Computed values

r2SCAN+rVV10//rev-vdW-DF2 gives the reaction Mo((CH3)3CN)2(CH3NCH2)(N(CH3)2)* → Mo((CH3)3CN)2(N(CH3)2)* + CH3NCH2* on Mo(110) (remark: the same calculation in rev-vdW-DF2 missed its lab check; the barrier may be too low, as DFT didn't follow the whole path) an activation barrier from the adsorbed reactant of 0.47 eV.
rev-vdW-DF2 gives the H-transfer step from adsorbed CH2NH2 to the Ru(0001) surface, CH2NH2* → CH2NH* + H* (remark: this method missed its lab check) an activation barrier from the adsorbed reactant of 1.08 eV.
RPBE//rev-vdW-DF2 predicts that the reaction Ni(CO)4* → Ni(CO)3* + CO* on Al/Ni-terminated NiAl(110) precovered with 12.8 Al per nm² (0.94 nm² cell) (remark: the surface itself rearranges; an adsorbed state may be short-lived; the saddle has no imaginary mode on a rigid slab; the reactant is unbound in this method, so this means little) has an activation barrier from the adsorbed reactant of 1.06 eV.
r2SCAN+rVV10//rev-vdW-DF2 predicts that the H-transfer step from adsorbed SiHCl to the Ir(111) surface, SiHCl* → SiCl* + H* (remark: the same calculation in rev-vdW-DF2 missed its lab check; the saddle is mainly another motion than the bond's breaking) has an activation barrier from the adsorbed reactant of 0.23 eV.
optB88-vdW//rev-vdW-DF2 gives *Mo(OH)Cl → *MoCl + *OH on β-Mo2N(001) (Mo/N-terminated) (remark: the same calculation in rev-vdW-DF2 missed its lab check) an activation barrier from the adsorbed reactant of 1.14 eV.
rev-vdW-DF2 gives the reaction MoH2(Cp)* → MoH(Cp)* + H* on Si-terminated hexagonal MoSi2(10-11) (remark: this method missed its lab check) an activation barrier from the adsorbed reactant of 0.24 eV.
RPBE//rev-vdW-DF2 gives the H-transfer step from adsorbed SiHF to the Rh(111) surface, SiHF* → SiF* + H* (remark: the saddle is mainly another motion than the bond's breaking) an activation barrier from the adsorbed reactant of 0.01 eV.
rev-vdW-DF2 predicts that Al–Cl bond cleavage in Al(acac)Cl* giving Al(acac)* + Cl* on RhAl(110) with Al/Rh termination (acac: acetylacetonate) (remark: this method missed its lab check) has an activation barrier from the adsorbed reactant of 0.49 eV.
RPBE//rev-vdW-DF2 gives the reaction SiH2OCH(CH2N(CH3)2)(CH3)* → SiHOCH(CH2N(CH3)2)(CH3)* + H* on Ni/Si-terminated NiSi(010) (axes b < a < c) (remark: further bonds break past the saddle) an activation barrier from the adsorbed reactant of 0.21 eV.
RPBE//rev-vdW-DF2 gives the reaction SiBrI3* → SiI3* + Br* on Si-terminated C54-TiSi2(111) (remark: only an estimate, as no saddle converged; the reactant is unbound in this method, so this means little) an activation barrier from the adsorbed reactant of 0.14 eV.